| compound | space group | case | method | remark | result |
|---|---|---|---|---|---|
| BF3 adsorbed on hydroxylated anatase TiO2(001) with 4.7 × 10¹⁴ terminal OH per cm² | - | adsorbed as the whole molecule, 0.78 per square nanometre | r2SCAN+rVV10 | not checked against measurements; the real surface's reconstruction is left out | adsorption energy (negative if bound) -1.00 eV |
| monoclinic arsenic(III) telluride | - | In_As, Wyckoff position 4i, 6-fold coordinated by Te at 2.87 Å on average, chemical potentials chosen to minimize the formation energy, μ_In = -1.04 eV and μ_As = 0 eV referenced to the elements | r2SCAN+rVV10 with HSE06 band edges | not checked against measurements | E_form at the VBM (q = 0) 0.20 eV; formation energy (E_F = E_g/2) 0.20 eV |
| gaseous HfClBr3⁻ | - | doublet, anion of: tribromochlorohafnium | ωB97X-D3(BJ) | - | R_Hf–Cl 2.402 Å; hafnium–bromine distance (centre to ligand) 2.559 Å; smallest Br–Hf–Br valence angle 97 deg; largest angle subtended at Hf by two Br atoms 138 deg; Br-Hf-Cl bond angle (min.) 98 deg; maximum Br–Hf–Cl valence angle 138 deg |
| gas-phase reaction Ge(OMe)4 → GeH(OMe)3 + HCHO | - | - | ωB97M(2)//PBE0-D3(BJ) | not checked against measurements | ΔH_rxn at 298 K 128.5 kJ/mol |
| a-HfO2 with OH coverage of 6.7 nm⁻² | - | reacted CO2 (turned into CHO3 (with OH from the slab, on Hf)), surface coverage 0.84 nm⁻² | r2SCAN on r2SCAN+rVV10 geometries | one small patch, and a learned potential made the glass; other products may be lower | adsorbate-induced VL shift vs. the surface before adsorption 0.48 eV |
| InGaZnO4 | P2/m | Tc on Ga's site, Ga and Zn ordered in rows, charge +3, spin 1/2, about Cs symmetry, nucleus: Ga with 5 O at 1.84 to 2.09 Å, 3.44 Å from the atom with the most spin, mean of 2 alike | PBEsol on HSE06 geometries | - | ⁶⁹Ga quadrupole coupling constant 42.2 MHz; atomic spin population (Voronoi partitioning) 0.001 electrons |
| dissociation of adsorbed HCN into CN* and H* on Al-terminated θ-CuAl2(001) | - | - | harmonic transition-state theory on rev-vdW-DF2 | this method missed its lab check on barriers; the surface itself rearranges | decadic logarithm of the forward rate coefficient in s⁻¹ at 200 °C 4.3; decadic logarithm of the forward rate coefficient in s⁻¹ at 300 °C 6.0; decadic logarithm of the forward rate coefficient in s⁻¹ at 400 °C 7.2; base-10 logarithm of the per-site reverse rate constant in s⁻¹ at 300 °C and unit coverages 8.6; log10 of the reaction probability per gas-surface collision at 300 °C 0.0 |
| one Co atom on a perfect, vacancy-free 1T-PtS2 ML sheet (freestanding) | - | - | r2SCAN+rVV10 | not checked against measurements | energy barrier for passing through the monolayer from its lowest-energy site 2.44 eV |
| reactant-side complex (gas-phase oxidative addition, Ru(C6H6) + CH3OH → RuH(C6H6)(CH3O)) | - | in the S = 1 spin state | ωB97X-D3(BJ) (ωB97X-V for some structures) | - | entropy minus the summed entropies of the isolated reactants, all at 1 bar and 298 K -128.8 J/(mol K) |
| the reactant complex of the gas-phase abstraction Ru(PhEt)(chd) + OH → Ru(cyclo[CH2CHCHCHCHCH])(PhEt) + H2O | - | doublet; PhEt: ethylbenzene, chd: 1,3-cyclohexadiene | ωB97X-D3(BJ) | - | C–H distance (bond broken in the reaction) 1.10 Å; C–H Mayer BO (bond cleaved in the reaction) 0.92; O–H distance (bond formed in the reaction) 2.52 Å; O-H Mayer bond order (bond formed by the reaction) 0.00 |
| 4H-carborundum | - | Ir_C, 4H, C(k) site, q = +1, defect concentration 1×10²⁰ cm⁻³, free-carrier scattering neglected, directionally averaged | HSE06 (partly with r2SCAN force constants) + T-matrix and Boltzmann transport | the same calculation in r2SCAN missed its lab check on dopants that give free carriers; the defect's scattering is probably a little low; from a small supercell, whose images affect the defect strongly | lattice thermal conductivity suppression (1 − κ_L/κ_L,0) at 300 K 71 %; extra thermal resistivity at T = 300 K 5.1 m K/kW |
| gas-phase ion-pair formation e⁻ + Mo(CO)5(CNMe) → Mo(CO)5⁺ + CNMe⁻ (as loosely held pieces) + e⁻ | - | CNMe: methyl isocyanide | r2SCAN-D4//ωB97X-D3(BJ) | not checked against measurements | 0 K thermochemical threshold energy 10.50 eV |
| amorphous Ga-Zn mixed oxide with a molar Ga-to-Zn ratio of 2:1 | - | O atom (bonded to 3 Ga; 1.81 Å from the defect) at interstitial H (charge +1; as a hydroxyl; nearest metals Ga at 2.4 Å, Zn at 2.5 Å, Ga at 2.7 Å, Ga at 2.8 Å and Zn at 2.8 Å) | LAK on r2SCAN geometries | such values missed their lab check; a learned potential made the glass | ¹⁷O quadrupole coupling C_Q (eQV_zz/h) 3.72 MHz |
| vacuum-separated ZrO2 (001) slab containing 6 cation planes and constructed from the nonpolar orthorhombic structure (space group Pbcn) | - | hkl in the 5.0 × 5.6 × 5.2 Å cell setting, 2 H2O/28 Å² adsorbed on each face | one-shot HSE06 on r2SCAN+rVV10 orbitals and geometries | not checked against measurements; the Pbcn crystal isn't quite a minimum; it may have no barrier to the lower form; sensitive to the arrangement of H; only metastable; the k-mesh can miss a band edge | ionisation energy (mean of both faces) 7.61 eV; electron affinity averaged over both surfaces 1.47 eV; computed band gap (counting any surface states) 6.14 eV |
| gas-phase reaction SiH2I2 + HI → SiHI3 + H2 | - | - | ωB97X-D3(BJ) | - | activation entropy ΔS‡ at 298 K and 1 bar for the singlet pathway from isolated reactants -134.4 J/(mol K); zero-point energy correction to the activation enthalpy from separated reactants (singlet pathway) 2.2 kJ/mol |
| lanthanum disilicide | I4_1/amd | substitutional La on the Si sublattice paired with a single Si vacancy | r2SCAN + transition-state theory with r2SCAN vibrations | this method missed its lab check on diffusion in compounds; uses lower magnetic states in which it wasn't relaxed | lg D of the migrating defect in the [001] direction (c axis), D in cm² s⁻¹, 300 °C -23.1 |
| bare Cu(111) | - | reaction AlMe2(OiPr) → AlMe(OiPr)* + Me* (AlMe2(OiPr) = isopropoxodimethylaluminium) at a full inhibitor layer of acetylacetone (enol) (bound by Hacac → C5H7O2* + ½ H2; 2.7 per nm²), less one molecule per cell,, 1.48 nm² cell | rev-vdW-DF2//r2SCAN+rVV10 | not checked against measurements; the inhibitors move aside, over an unknown barrier | adsorbed-product state energy with respect to the isolated reactants -0.85 eV |
| a-Si3N4 surface bearing 4.3 NH2 groups and 4.3 NH groups per nm² | - | Hf(NO3)4 adsorbed on a full inhibitor layer of acetic acid (bound by AcOH + NH2* → C2H3O2* + NH3; 4.3 per nm²), 1.16 nm² supercell | transition-state theory on rev-vdW-DF2//r2SCAN+rVV10 | not checked against measurements; one patch of a glass that a learned potential made; the slab has a lower form; with estimated vibrations | molecular desorption activation energy from the local Arrhenius slope at 250 °C 1.02 eV; log10 k_des (k_des in s⁻¹) for desorption of the intact molecule at 150 °C 8.4; log10 k_des (k_des in s⁻¹) for desorption of the intact molecule at 250 °C 10.7; log10 k_des (k_des in s⁻¹) for desorption of the intact molecule at 350 °C 12.3 |
| antipolar orthorhombic (Pbca) ZrO2 with Sn on 3.12% of the cation sites and uncompensated vacancies on 3.12% of the O sites | - | stress-free, one quasi-random Zr31SnO62 cell | LDA | not checked against measurements | computed band gap (counting any defect levels) 1.06 eV |
| amorphous In-Zn oxide (In:Zn = 1:1) | - | O atom (neighbours Zn at 1.98 Å (which has 4 O), Zn at 2.02 Å (3 O), Zn at 2.02 Å (4 O), In at 2.17 Å (6 O); 2.92 Å from the defect) at an O vacancy (charge +1; the missing O was bonded to 1 In and 2 Zn; nearest metals Zn at 1.7 Å, Zn at 2.0 Å, In at 2.4 Å, In at 3.4 Å and Zn at 3.6 Å) | r²SCAN | a learned potential made the glass; the structure isn't a minimum in HSE06; it may ionize in a larger cell; this form is never the stable one in HSE06 | atomic s spin population ρ_s in the PAW sphere 0.003 electrons; spin-up minus spin-down p occupancy of the atom's PAW sphere 0.028 electrons |
| otherwise H-terminated Si(001)-2×1 | - | band of the umbrella of SiH3 bonded to Ge (one mode per cell) at the reacting site after the step SiH3CH3(g) → SiH3* + CH3* (at the two atoms of one dimer (bare Ge and bare Ge)), cell area 2.4 nm² | PBEsol | not checked against measurements; the product may have lower forms | absolute IR intensity A per cell (E-field perpendicular to the surface) 110 km/mol |
| one Mn atom on free-standing pristine monolayer h-BN, at 4% biaxial tension | - | - | HSE06+rVV10 on r2SCAN+rVV10 geometries | not checked against measurements; assumes that the spin changes freely | through-plane migration barrier across the sheet from the landing site 5.52 eV |
| W-site-doped 2H-WSe2 (P63/mmc) with an atomic ratio V/(W + V) of 3.12% (5.0×10²⁰ cm⁻³) | - | layered bulk, neutral dopants in a periodic supercell, undoped r2SCAN+rVV10 lattice parameters, without SOC | TASK on r2SCAN+rVV10 geometries | the same calculation in HSE06 missed its lab check | Drude optical mass parallel to c for the rigid valence bands of the undoped host with the same number of holes 1.17 mₑ; optical effective mass perpendicular to the c axis of the undoped host in the rigid-band approximation at the same hole concentration 0.732 mₑ |
| gaseous Ag(C2H4) | - | name: (ethylene)silver | r2SCAN-D4//ωB97X-D3(BJ) | not checked against measurements | VIE 6.59 eV; AIE 6.16 eV; vertical first electron affinity 0.67 eV; adiabatic electron affinity EA_ad (anion fragments into a weakly bound complex) 1.17 eV; vertical photodetachment energy of the anion (loosely associated fragments) 1.30 eV |
| gaseous Zr(OEt)⁻ | - | triplet, anion of: ethoxozirconium | B2GP-PLYP-D3(BJ)//ωB97X-D3(BJ) | the singlet is spin-contaminated, so the true gap is probably about twice this; spin-contaminated | electronic energy of the singlet state with respect to the triplet state 0.22 eV |
| α-cristobalite SiO2(101) with 4.9 single silanols per nm² | - | O atom (in C4H12NO3Si; bonded to C and O) of the adsorbed product of the step O-SiMe2(NMe2)* + O3 → O-SiMe2(NMeCH2-OOOH)* (earlier: SiMe2(NMe2)2 binds at O-H and loses NMe2 as HNMe2), coverage 0.61 per nm² | HSE06 ΔSCF on r2SCAN+rVV10 geometries | not checked against measurements; the product may have lower forms; less sure, as electrons probably drifted into a level that the hole pulls down | ΔBE(O 1s) vs. O bonded to O in O3(g) -2.16 eV |
| asymmetric tilt GB with tilt axis [110], misorientation angle 45.0° and boundary planes (-2 2 7) and (-5 5 3) in CsCl-type RuAl | - | - | r²SCAN | a lower structure may exist | largest void radius, taken to atomic centers with no atomic radius subtracted 2.14 Å |
| amorphous Al2O3 with 7.2×10¹⁴ OH/cm² | - | reaction Mo(CO)6 → Mo(CO)5* + CO at a full inhibitor layer of trichloro(propyl)silane (bound by Si(nPr)Cl3 + H* → SiC3H7Cl2* + HCl; 2.7 per nm²), 1.11 nm² periodic slab, gas held at 10 Pa | transition-state theory on ωB97M-V//r2SCAN+rVV10 | not checked against measurements; a higher saddle may lie on the way; one patch of a glass that a learned potential made; the slab has a lower form; with estimated vibrations | Arrhenius activation energy of the reaction from the adsorbed state at 250 °C 3.50 eV; log10 of the surface reaction rate constant relative to the adsorbed state, k in s⁻¹, T = 250 °C -21.4; lg(k_rev/s⁻¹), T = 250 °C 7.9; log10 of the reaction probability at 250 °C -31.2 |
| gaseous GeOI | - | name: iodooxogermanium | ωB97M-V without VV10//ωB97X-D3(BJ) | - | permanent dipole moment (PDM) 2.97 D |
| amorphous Ga-Zn mixed oxide with a molar Ga-to-Zn ratio of 1:5 | - | Zn atom (bonded to 4 O at 1.91 to 2.02 Å) (the highest in coupling of 3 such), pristine structure from quench run 1 | HSE06 on r2SCAN geometries | such values missed their lab check; a learned potential made the glass | C_Q (e²qQ/h) of ⁶⁷Zn 24.2 MHz |
| clean (100) surface of TiN | - | C atom (bonded to 2 H, C and Ga) of intact adsorbed GaEt3, surface coverage 0.86 nm⁻² | r2SCAN on r2SCAN+rVV10 geometries | - | Q_Bader of C (ground state) -0.33 e |
| boron nitride | F-43m | V_N, charge +2, spin 1/2, about Td symmetry, nucleus: N with 4 B at 1.49 to 1.61 Å, 1.49 Å from the atom with the most spin, mean of 12 alike | r2SCAN on HSE06 geometries | - | ¹⁴N nuclear quadrupole coupling constant -0.55 MHz; atomic spin population (Voronoi partitioning) 0.013 electrons |